At the ωB97M-V//r2SCAN+rVV10 level, WF6 adsorbed on fluorinated monoclinic HfO2(001), with 7.6 bridging F per nm² (coverage 0.95 per nm², intact) (remark: not checked against measurements; one of several forms of this termination; the surface is metastable, as it has a lower form) shows an energy of adsorption, negative when adsorption is favorable of -1.61 eV.
At the ωB97M-V//r2SCAN+rVV10 level, pyrrole adsorbed on hydroxylated α-Al2O3(0001), with 15.3 bridging OH per nm² (adsorbed as the whole molecule, 0.73 per square nanometre) (remark: not checked against measurements) shows an energy of adsorption, negative when adsorption is favorable of -0.66 eV.
At the r2SCAN+rVV10//rev-vdW-DF2 level, Ti(C6H6)2 adsorbed on Al-terminated γ-TiAl(110) (remark: the same calculation in rev-vdW-DF2 missed its lab check; the slab's lower magnetic state isn't used) shows an Ead (negative = bound) of -0.75 eV and a formation energy relative to Ti(s), CH4(g) and H2(g) of 13.57 eV.
At the HSE06-D3//r2SCAN+rVV10 level, COS on the bare p(2×2)-reconstructed Si(100) surface with buckled dimers (adsorbed as the whole molecule, 0.85 per square nanometre) (remark: the same calculation in r2SCAN+rVV10 missed its lab check; partly dissociated, with a bond stretched by over 18%) shows an energy of adsorption, negative when adsorption is favorable of -1.95 eV.